When Tl2HgI4 in I-4 is calculated with r2SCAN with spin-orbit coupling, the spin splitting at the valence edge in r2SCAN is 199 meV, the spin splitting at the conduction edge in r2SCAN is 58 meV and the valley splitting of the valence edge in r2SCAN is 199 meV.

When rhombohedral ScAlSb2O6 in R3 is calculated with r2SCAN with spin-orbit coupling, the spin splitting at the valence edge in r2SCAN is 0.000 meV, the Rashba coefficient of the valence edge in r2SCAN is 0.04 eV Å, the spin splitting at the conduction edge in r2SCAN is 40 meV and the valley splitting of the valence edge in r2SCAN is 0.000 meV.

We ran r2SCAN with spin-orbit coupling on tetragonal LiBeAs in P4/nmm and found that its spin splitting at the valence edge in r2SCAN is 0.000 meV, its Rashba coefficient of the valence edge in r2SCAN is 0.00 eV Å, its spin splitting at the conduction edge in r2SCAN is 0.000 meV, its Rashba coefficient of the conduction edge in r2SCAN is 0.00 eV Å and its valley splitting of the valence edge in r2SCAN is 0.000 meV.

We ran r2SCAN with spin-orbit coupling on rhombohedral Na2TaNbO6 in R3 and found that its spin splitting at the valence edge in r2SCAN is 14 meV, its spin splitting at the conduction edge in r2SCAN is 6 meV and its valley splitting of the valence edge in r2SCAN is 0.000 meV.

When trigonal InTe in P-3m1 is calculated with r2SCAN with spin-orbit coupling, the spin splitting at the valence edge in r2SCAN is 0.000 meV, the Rashba coefficient of the valence edge in r2SCAN is 0.00 eV Å, the spin splitting at the conduction edge in r2SCAN is 0.000 meV, the Rashba coefficient of the conduction edge in r2SCAN is 0.00 eV Å and the valley splitting of the valence edge in r2SCAN is 0.000 meV.

When Pt3Se2I2 in R3m is calculated with r2SCAN with spin-orbit coupling, the spin splitting at the valence edge in r2SCAN is 0.000 meV, the Rashba coefficient of the valence edge in r2SCAN is 0.00 eV Å, the spin splitting at the conduction edge in r2SCAN is 62 meV and the valley splitting of the valence edge in r2SCAN is 0.000 meV.

We ran r2SCAN with spin-orbit coupling on 2H-BaNiO3 in P63/mmc and found that its spin splitting at the valence edge in r2SCAN is 0.000 meV, its Rashba coefficient of the valence edge in r2SCAN is 0.00 eV Å, its spin splitting at the conduction edge in r2SCAN is 0.000 meV, its Rashba coefficient of the conduction edge in r2SCAN is 0.00 eV Å and its valley splitting of the valence edge in r2SCAN is 0.000 meV.

We ran r2SCAN with spin-orbit coupling on rhombohedral Ba4SbTe2F7 in R3m and found that its spin splitting at the valence edge in r2SCAN is 122 meV, its spin splitting at the conduction edge in r2SCAN is 43 meV, its Rashba coefficient of the conduction edge in r2SCAN is 0.93 eV Å, its share of the conduction edge's spins on one axis in r2SCAN is 50 % and its overall share of the conduction edge's spins on one axis in r2SCAN is 50 %.

When In2SiF6 in Fm-3m is calculated with r2SCAN with spin-orbit coupling, the spin splitting at the valence edge in r2SCAN is 0.000 meV, the Rashba coefficient of the valence edge in r2SCAN is 0.00 eV Å, the spin splitting at the conduction edge in r2SCAN is 0.000 meV, the Rashba coefficient of the conduction edge in r2SCAN is 0.00 eV Å and the valley splitting of the valence edge in r2SCAN is 0.000 meV.

When monoclinic PbLa3BiO4(SO4)S2 in Cc is calculated with r2SCAN with spin-orbit coupling, the spin splitting at the valence edge in r2SCAN is 35 meV, the spin splitting at the conduction edge in r2SCAN is 473 meV, the linear coefficient of the conduction edge's spin splitting in r2SCAN is 3.79 eV Å, the share of Rashba's pattern in the conduction edge's spins in r2SCAN is 50 % and the share of the conduction edge's spins on one axis in r2SCAN is 95 %.

We ran r2SCAN with spin-orbit coupling on trigonal CsPbBiS3 in P3m1 and found that its spin splitting at the valence edge in r2SCAN is 6 meV, its spin splitting at the conduction edge in r2SCAN is 0.000 meV, its Rashba coefficient of the conduction edge in r2SCAN is 0.02 eV Å and its valley splitting of the valence edge in r2SCAN is 6 meV.

We ran r2SCAN with spin-orbit coupling on monoclinic TlBiO2 in P2 and found that its spin splitting at the valence edge in r2SCAN is 8 meV, its spin splitting at the conduction edge in r2SCAN is 283 meV and its valley splitting of the valence edge in r2SCAN is 8 meV.